Calculated properties

- tetragonal Co4PtAl5 in P4/mmm: PET-OMat-S (machine-learned potential) (remark: without LO-TO splitting) highest-frequency Γ mode without LO–TO splitting 389 1/cm
- rhombohedral NiAgCu2 in R-3m: PET-OMat-S (machine-learned potential) (remark: without LO-TO splitting) highest-frequency Γ mode without LO–TO splitting 264 1/cm
- MgCu2Se2 in R-3m: GGA-PBEsol (remark: without LO-TO splitting) highest-frequency Γ mode without LO–TO splitting 309 1/cm
- orthorhombic HfCoAl2 in Cmcm: MACE-MPA-0 (machine-learned potential) (remark: without LO-TO splitting) highest-frequency Γ mode without LO–TO splitting 374 1/cm
- cubic MgScPtAu in F-43m: GGA-PBEsol (remark: without LO-TO splitting) highest-frequency Γ mode without LO–TO splitting 272 1/cm
- orthorhombic Sr2Au2Ge3 in Cmcm: PET-OMat-S (machine-learned potential) (remark: without LO-TO splitting) highest-frequency Γ mode without LO–TO splitting 243 1/cm
- rhombohedral Mg2Pb2SnS5 in R-3m: GGA-PBEsol (remark: without LO-TO splitting) highest-frequency Γ mode without LO–TO splitting 319 1/cm
- orthorhombic Ba5Se4Te in Immm: PET-OMAD-S (machine-learned potential) (remark: without LO-TO splitting) highest-frequency Γ mode without LO–TO splitting 144 1/cm